DFT results

orthorhombic Cu4 Hf1 Si4 Ti2 (space group Imm2), under biaxial strain of -0.5% in the (010) plane by r2SCAN => a 3.813 Å, length of lattice vector b 6.310 Å, length of lattice vector c 12.63 Å, density 7.001 g cm⁻³, ⟨d_NN⟩ 2.409 Å, minimum first-shell coordination distance d_min of Cu 2.260 Å